TiSSe (P3m1)
functional: PBE+D3(BJ)
density of states within about 0.2 eV of the Fermi level: 0.262 states/eV per atom

trigonal Ga2AlP3 (P3m1, trigonal), (11-20)-oriented surface, thickness t = 5.7 Å
functional: PBE+D3
ionization energy: 5.5 eV

tetragonal Li4RhH4 (I4/m, tetragonal), (001)-oriented surface, thickness t = 4.0 Å
functional: DFT (PBEsol)
density of states within about 0.2 eV of the Fermi level: 0.237 states/eV per atom

cubic strontium stannate
functional: r²SCAN+D3(BJ)
electron effective mass: 0.23 electron masses

monoclinic AlW2Mo3 (Pm, monoclinic)
functional: DFT (PBE)
remark: doubtful: it includes the strain energy of another functional's geometry
energy of mixing from WMo and AlMo in the P2/m structure: -6.390 meV/atom

SnPS3 (Pc), Al substituting for Sn (9-fold site), 25% Al
functional: rVV10
calculated widest gap near the Fermi level: 0.974 eV
calculated gap between filled and empty levels: 0.392 eV

rhombohedral TiSiC2 (R3m, rhombohedral)
functional: DFT (PBE)
remark: doubtful: it includes the strain energy of another functional's geometry
formation energy: -0.1 eV per atom

4H-tin disulfide (P63mc, hexagonal), 2D sheet, thickness 1 layer
functional: revPBE+D3(BJ)
cleavage energy: 0.6 J/m²